First-principles data

Formula, Symmetry, Method, Remark, Result
RaAu2(SO4)4, C2/m, DFT-r2SCAN, -, nearest neighbours (S–O) 1.44 Å; nearest neighbours (Au–O) 2.00 Å; nearest neighbours (Ra–O) 2.80 Å
CaCuF6Rh, P42nm, r²SCAN shifted to the HSE06 gap, -, refractive index at long wavelengths 2.23; electronic permittivity 4.98; refractive index at 589 nm 1.86; birefringence at long wavelengths 0.139; birefringence at 589 nm 0.090; onset of direct absorption at 1 per μm 1.75 eV
CoMn5, P4/mmm, DFT-r2SCAN, -, resistivity times mean free path along worst axis 19.5 ×10⁻¹⁶ Ω m²; spin polarisation of current -1 %
Sr2CrPt4Ge3, P-4m2, DFT-r2SCAN, "metallic, and in good metals electrons carry most of the heat", bulk over shear modulus 4.89; longitudinal sound speed 3.66 km/s; transverse sound speed 1.47 km/s; mean sound speed 1.66 km/s; Debye temperature 183 K; minimum lattice thermal conductivity 0.50 W/(m K)
As4Ba4Ta, P42/nmc, r²SCAN+rVV10, -, net magnetic moment 0.1 μB per atom
HgNpCl3, P-1, DFT-HSE06, -, calculated band gap 2.8 eV
AuCLa3, P21/m, DFT-r2SCAN, -, unscreened plasma energy of free electrons 2.35 eV; least unscreened plasma energy over polarisations 2.19 eV; lowest plasmon 11.10 eV; sunlight absorbed by an opaque piece 47 %; daylight through a 10 nm film 31 %; width of hyperbolic range 0.00 eV
Ce2N6VW, P21/c, DFT-r2SCAN, -, mean Bader charge (Ce) 2.10 e; mean Bader charge (V) 2.02 e; mean Bader charge (W) 2.52 e; mean Bader charge (N) -1.46 e
LiBe2AlSe4, I-42m, DFT-r2SCAN, -, mean Bader basin volume (Li) 3.4 Å³; mean Bader basin volume (Be) 2.5 Å³; mean Bader basin volume (Al) 6.2 Å³; mean Bader basin volume (Se) 35.9 Å³
GeLa3S2, P-3m1, r²SCAN+rVV10, -, wavelength (dip in reflectance) 430 nm; reflectance (dip in reflectance) 25 %
BaO3Pt, P63mc, DFT-r2SCAN, -, mean Bader charge (Ba) 1.65 e; mean Bader charge (Pt) 1.44 e; mean Bader charge (O) -1.03 e
ordered Na2Cd0.5Zn0.5Si2O6, C2, DFT-r2SCAN, -, electron mass (along b) 0.50 m_e; electron mass (at 3° from a) 0.53 m_e; electron mass (at 3° from the normal to the ab plane) 0.59 m_e
TiFeSn, Pnma, DFT-r2SCAN, -, "electrons per atom (filled shells, Ti 3d) 3.0; band centre from the Fermi level (filled shells, Ti 3d) -1.87 eV; electrons per atom (filled shells, Fe 3d) 6.8; band centre from the Fermi level (filled shells, Fe 3d) -2.87 eV; electrons per atom (filled shells, Sn 5s) 1.4; band centre from the Fermi level (filled shells, Sn 5s) -8.56 eV"
Cl2F6Rb3W, P-3m1, r²SCAN+U, -, "electrons per atom (filled shells, F 2p) 5.5; band centre from the valence band top (filled shells, F 2p) -5.01 eV"
Hf2InNb2, I4/mmm, DFT-r2SCAN, -, elastic constant (C11) 197 GPa; elastic constant (C12) 85.8 GPa; elastic constant (C13) 104 GPa; elastic constant (C33) 161 GPa; elastic constant (C44) 58.2 GPa; elastic constant (C66) 61.4 GPa
GaLa2Pd3, Fmmm, DFT-r2SCAN, -, states at the Fermi level per eV per atom of its element (La 5d) 0.78; states at the Fermi level per eV per atom of its element (La 4f) 0.090; states at the Fermi level per eV per atom of its element (Pd 4d) 0.20; states at the Fermi level per eV per atom of its element (Ga 4s) 0.044; states at the Fermi level per eV per atom of its element (Ga 4p) 0.77